Computed values

Y$_4$NbN$_5$ (space group I4); r²SCAN; formation energy: -1.8 eV/atom
MgSc$_2$SnO$_6$ (10$\bar{1}$0) surface (space group P$\bar{3}$m1), 11.6 Å film; PBEsol; ionization energy: 5.2 eV
At (astatine) (space group Cmce), isolated sheet, 4 layers; r2SCAN+D3(BJ)-ATM; calculated band gap: 0.8 eV
zinc-blende aluminum phosphide (space group F$\bar{4}$3m), vanadium substitutional on Al, 1 in 27; PBEsol; calculated gap between filled and empty levels: 0.396 eV
Sc$_6$Ag$_5$Sn, film, in (001) orientation,, about 7 Å thick ({110} on the underlying cubic axes), with Cd for the outermost Ag; PBEsol; work function: 4.0 eV
PbClI (100) surface (space group P4/nmm), 14.2 Å film; PET-MAD-S 1.6 (machine-learned potential); surface energy: 0.0 J/m2
Pd3Ge (space group I4/mcm), Ag substituting for Pd (13-fold site), 1 in 24; MS-PBEl (remark: doubtful: it includes the strain energy of another functional's geometry); substitution energy: 0.7 eV
LaFeSi$_3$ (space group I4mm); HSE06; calculated band gap: 0.0 eV
CuSbTe (space group Pnma); PBEsol; formation energy: 0.0 eV/atom
Rh2PdZn9 (space group P4/mmm), neutral Pd vacancy, 48-atom cell; HSEsol; density of states within about 0.4 eV of the Fermi level: 0.288 states/eV per atom
Sc$_3$FeIn$_3$Ge$_2$ (space group P31m), neutral In$_\text{Sc}$, 27-atom cell; LDA; density of states within about 0.4 eV of the Fermi level: 0.544 states/eV per atom
WMo$_2$Al (space group P4$_2$/mmc); PBEsol; density of states within about 0.4 eV of the Fermi level: 0.419 states/eV per atom; shear modulus (Hill average): 137.1 GPa; Young's modulus (Hill average): 347.7 GPa; elastic constant C11: 477.5 GPa; elastic constant C12: 140.6 GPa; elastic constant C13: 127.1 GPa
SrFeCr$_2$O$_8$ (space group P$\bar{3}$), N$_\text{O}$ (1-fold site), 1 in 24; PBEsol+DMFT; largest lasting moment of a d shell in the paramagnet: 4.582 μB; largest instantaneous moment of a d shell: 4.630 μB
chalcopyrite zinc germanium nitride; r²SCAN; mean electron effective mass: 0.18 m_e
MgTl$_2$SiSe$_4$ (100) surface (space group I$\bar{4}$2m), 11.9 Å film; HSE06; ionization energy: 6.3 eV
SrLaAgSTe$_2$ (010) surface (space group Cmcm), 14.4 Å film; HSE06; calculated band gap: 1.8 eV
Mg2Rh6C (space group Fm-3m), B substituting for C, 1 in 4; PBEsol; substitution energy: -0.6 eV
ZnTa$_2$O$_6$ (zinc tantalate) (space group C2); PBEsol; static dielectric constant: 15; vs experiment: ZnTa2O6 (Pbcn): static permittivity = 38 (ceramic, 298 K)
AgHS (space group Aem2), sheet, 4 layers; PET-OMAD-S+D3(BJ) (machine-learned potential); cleavage energy: 0.4 J/m2
Na2SnI2Cl2 (space group Cmmm); PBEsol; formation energy: -1.3 eV/atom
Ag$_3$InGa$_3$ (space group P6$_3$/mmc); SG4; density of states within about 0.4 eV of the Fermi level: 0.412 states/eV per atom
FeCoSi (space group P$\bar{6}$2m); r²SCAN; net magnetic moment: 1.0 μB/atom
V$_4$W$_5$ (100) surface (space group I4/mmm), 9.2 Å film; PET-OMat-S (machine-learned potential); surface energy: 3.2 J/m2
ScAs (scandium arsenide) (space group P6$_3$/mmc), Mg$_\text{Sc}$, 1 in 16; r²SCAN; density of states within about 0.4 eV of the Fermi level: 0.137 states/eV per atom